First-principles data

La5Au4Ga in P4/mmm, #123 by r2SCAN => absorption of a small sphere in water (400 to 700 nm) 28 μm²/μm³, absorption of a small sphere in water (700 to 1350 nm) 5.8 μm²/μm³
Ca3Pd7P4 in C2/m, #12 by r2SCAN => absorption of a small sphere in water (400 to 700 nm) 19 μm²/μm³, absorption of a small sphere in water (700 to 1350 nm) 7.7 μm²/μm³
Ta3W2Mo in P4/mmm, #123 by r2SCAN => absorption of a small sphere in water (400 to 700 nm) 14 μm²/μm³, absorption of a small sphere in water (700 to 1350 nm) 4.3 μm²/μm³
ZrTiCr4 in F-43m by r2SCAN => absorption of a small sphere in water (400 to 700 nm) 11 μm²/μm³, absorption of a small sphere in water (700 to 1350 nm) 3.2 μm²/μm³
Y3Cu3Ga in C2/m by r2SCAN => absorption of a small sphere in water (400 to 700 nm) 29 μm²/μm³, absorption of a small sphere in water (700 to 1350 nm) 5.2 μm²/μm³
PaVCo2H6 in R-3m, #166 by r2SCAN => absorption of a small sphere in water (400 to 700 nm) 12 μm²/μm³, absorption of a small sphere in water (700 to 1350 nm) 4.9 μm²/μm³
Mg2Sn3 in Imma, #74 by r2SCAN => absorption of a small sphere in water (400 to 700 nm) 21 μm²/μm³, absorption of a small sphere in water (700 to 1350 nm) 0.87 μm²/μm³
FeRu2O6 in P42/mnm by r2SCAN+U => absorption of a small sphere in water (400 to 700 nm) 15 μm²/μm³, absorption of a small sphere in water (700 to 1350 nm) 4.6 μm²/μm³
HfZr2Pt9 in P4/mmm, #123 by r2SCAN => absorption of a small sphere in water (400 to 700 nm) 6.6 μm²/μm³, absorption of a small sphere in water (700 to 1350 nm) 1.3 μm²/μm³
BaAgAu4Sn2 in R-3m, #166 by r2SCAN => absorption of a small sphere in water (400 to 700 nm) 18 μm²/μm³, absorption of a small sphere in water (700 to 1350 nm) 2.7 μm²/μm³
La2Au5Al8Si2 in Cmmm by r2SCAN => absorption of a small sphere in water (400 to 700 nm) 19 μm²/μm³, absorption of a small sphere in water (700 to 1350 nm) 6.1 μm²/μm³
Hg2SnSiAs4 in I-4 by r2SCAN+rVV10 => absorption of a small sphere in water (400 to 700 nm) 10 μm²/μm³, absorption of a small sphere in water (700 to 1350 nm) 2.1 μm²/μm³
ordered Ba0.5Ca0.5Ag in P4/mmm, #123 by r2SCAN => absorption of a small sphere in water (400 to 700 nm) 25 μm²/μm³, absorption of a small sphere in water (700 to 1350 nm) 13 μm²/μm³
Ba2PdBi6 in P-3m1, #164 by r2SCAN+rVV10 => absorption of a small sphere in water (400 to 700 nm) 19 μm²/μm³, absorption of a small sphere in water (700 to 1350 nm) 4.1 μm²/μm³
filled skutterudite SrRu4P12 by r2SCAN => absorption of a small sphere in water (400 to 700 nm) 4.0 μm²/μm³, absorption of a small sphere in water (700 to 1350 nm) 5.3 μm²/μm³
Pt7Ag in Fm-3m, #225 by r2SCAN => absorption of a small sphere in water (400 to 700 nm) 13 μm²/μm³, absorption of a small sphere in water (700 to 1350 nm) 2.0 μm²/μm³
MgIr6Ga5 in Cmmm, #65 by r2SCAN => absorption of a small sphere in water (400 to 700 nm) 14 μm²/μm³, absorption of a small sphere in water (700 to 1350 nm) 6.0 μm²/μm³
Ca3Ru4Ga4 in I-43m by r2SCAN => absorption of a small sphere in water (400 to 700 nm) 24 μm²/μm³, absorption of a small sphere in water (700 to 1350 nm) 4.2 μm²/μm³
YNbRu2 in Fm-3m, #225 by r2SCAN => absorption of a small sphere in water (400 to 700 nm) 11 μm²/μm³, absorption of a small sphere in water (700 to 1350 nm) 3.5 μm²/μm³
Sr3Ag8In3 in Immm, #71 by r2SCAN => absorption of a small sphere in water (400 to 700 nm) 25 μm²/μm³, absorption of a small sphere in water (700 to 1350 nm) 3.2 μm²/μm³
Sc3RuGa3Sn2 in P-62m, #189 by r2SCAN => absorption of a small sphere in water (400 to 700 nm) 8.7 μm²/μm³, absorption of a small sphere in water (700 to 1350 nm) 3.8 μm²/μm³
La2Pd4Ge3P in P-4m2 by r2SCAN => absorption of a small sphere in water (400 to 700 nm) 22 μm²/μm³, absorption of a small sphere in water (700 to 1350 nm) 7.2 μm²/μm³
Y4PSe3 in I4/mmm by r2SCAN => absorption of a small sphere in water (400 to 700 nm) 32 μm²/μm³, absorption of a small sphere in water (700 to 1350 nm) 12 μm²/μm³
YAu2Zn4 in P42/mnm, #136 by r2SCAN => absorption of a small sphere in water (400 to 700 nm) 15 μm²/μm³, absorption of a small sphere in water (700 to 1350 nm) 4.0 μm²/μm³
LaIr2P in P6222 by r2SCAN => absorption of a small sphere in water (400 to 700 nm) 10 μm²/μm³, absorption of a small sphere in water (700 to 1350 nm) 3.2 μm²/μm³
YCuAg2 in Cmcm, #63 by r2SCAN => absorption of a small sphere in water (400 to 700 nm) 24 μm²/μm³, absorption of a small sphere in water (700 to 1350 nm) 5.1 μm²/μm³
HfTiCAs in P63mc by r2SCAN => absorption of a small sphere in water (400 to 700 nm) 12 μm²/μm³, absorption of a small sphere in water (700 to 1350 nm) 7.3 μm²/μm³
Sc2NbCu in P4/mmm, #123 by r2SCAN => absorption of a small sphere in water (400 to 700 nm) 18 μm²/μm³, absorption of a small sphere in water (700 to 1350 nm) 4.8 μm²/μm³
Ti6RuTe2 in P-62m, #189 by r2SCAN => absorption of a small sphere in water (400 to 700 nm) 12 μm²/μm³, absorption of a small sphere in water (700 to 1350 nm) 4.2 μm²/μm³
Ti4Ni2P3 in Amm2, #38 by r2SCAN => absorption of a small sphere in water (400 to 700 nm) 14 μm²/μm³, absorption of a small sphere in water (700 to 1350 nm) 4.4 μm²/μm³
YAu2InGa in P4/nmm, #129 by r2SCAN => absorption of a small sphere in water (400 to 700 nm) 19 μm²/μm³, absorption of a small sphere in water (700 to 1350 nm) 6.5 μm²/μm³
CaMg3Zn4 in Pmma, #51 by r2SCAN => absorption of a small sphere in water (400 to 700 nm) 12 μm²/μm³, absorption of a small sphere in water (700 to 1350 nm) 2.2 μm²/μm³